Computed values

Measurements on BaTiSi3O9 (benitoite, P-6c2) find a density of 3.67 g/cm³ (single crystal, natural gem, given as specific gravity).
Task: estimate the r2SCAN result for BaTiSi3O9 (P63).
Answer: mass per unit volume 3.47 g/cm³, E_compound − E_competing phases 36 meV atom⁻¹ and E_coh 6.47 eV/atom

Task: estimate the r2SCAN+rVV10 result for Na4Li2PbO5 (I4mm).
Answer: mass per unit volume 4.61 g/cm³, E_compound − E_competing phases 4 meV atom⁻¹ and E_coh 3.71 eV/atom